First-principles data

At the CCSD(T)//PBE0-D3(BJ) level, the gas-phase reaction Ir(acac)(CO)2 + NH3 → Ir(NH2)(CO)2 + Hacac (acac: acetylacetonato) (remark: not checked against measurements) shows a ΔH_298K for the reaction of 139.0 kJ/mol.
At the r2SCAN-D4//ωB97X-D3(BJ) level, the gas-phase reaction SiCl(CH3)3 + Si(NH2)4 → Si(CH3)3(NHSi(NH2)3) + HCl (second reactant: a molecular model of an amino group; surface modeled: silicon nitride) (remark: not checked against measurements) shows a 298 K reaction enthalpy of 44.7 kJ/mol.
At the CCSD(T)//PBE0-D3(BJ) level, the gas-phase reaction HCOOH → COOH + H (remark: not checked against measurements) shows a ΔH_298K of reaction of 411.0 kJ/mol.
According to ωB97M(2)//PBE0-D3(BJ), the gas-phase reaction RuI3 + SiH4 → RuHI2 + SiH3I (remark: not checked against measurements) has a ΔH_298K for the reaction of 11.6 kJ/mol.